Formula & Method & Remark & Energy change on adsorbing a free atom at the step's foot (negative if bound) [eV] \\
\hline
Al/Ag(111) (single adatom, B step, triangular microfacet) & RPBE & the same calculation in r2SCAN+rVV10 missed its lab check on metal adatoms; the adatom is metastable, as it's lower once it enters or rearranges the surface & -2.908 \\
Ru/Os(0001) (single adatom, B step, triangular microfacet) & RPBE & the same calculation in r2SCAN+rVV10 missed its lab check on metal adatoms; functionals disagree on its spin & -5.461 \\
isolated Zr adatom at a close-packed step edge of Ir(100) & RPBE & the same calculation in r2SCAN+rVV10 missed its lab check on metal adatoms & -8.416 \\
Ag/Zn(0001) (single adatom, B step, triangular microfacet) & GGA-PBEsol & the same calculation in r2SCAN+rVV10 missed its lab check on metal adatoms & -2.766 \\
single antimony adatom at an A-type step, with its square microfacet, on Hf(0001) & GGA-PBEsol & not checked against measurements & -5.306 \\
a single Al adatom at a close-packed step of W(110) & GGA-PBEsol & the same calculation in r2SCAN+rVV10 missed its lab check on metal adatoms & -5.069 \\
Au/Rh(111) (single adatom, B step, triangular microfacet) & GGA-PBEsol & the same calculation in r2SCAN+rVV10 missed its lab check on metal adatoms & -4.047 \\
isolated Ru adatom at a close-packed step edge of Ni(100) & RPBE & the same calculation in r2SCAN+rVV10 missed its lab check on metal adatoms; the adatom is metastable, as it's lower once it enters or rearranges the surface & -4.927 \\
a single Ru adatom at a close-packed step of Nb(110) & r²SCAN+rVV10 & this method missed its lab check on metal adatoms; the adatom is metastable, as it's lower once it enters or rearranges the surface; the slab's magnetism may be an artefact & -6.892 \\
a single Al adatom at a B step (with a triangular microfacet), with Ge in every second site of its edge, of Al(111) & RPBE & the same calculation in r2SCAN+rVV10 missed its lab check on metal adatoms; the adatom is metastable, as it's lower once it enters or rearranges the surface; the added element's arrangement is assumed & -2.804 \\
a single Fe adatom at an A step (with a square microfacet) of Pt(111) & r²SCAN+rVV10 & this method missed its lab check on metal adatoms; the slab's magnetism may be an artefact & -5.618 \\
single hafnium adatom at an A-type step, with its square microfacet, on Au(111) & GGA-PBEsol & the same calculation in r2SCAN+rVV10 missed its lab check on metal adatoms; the adatom is metastable, as it's lower once it enters or rearranges the surface & -6.930 \\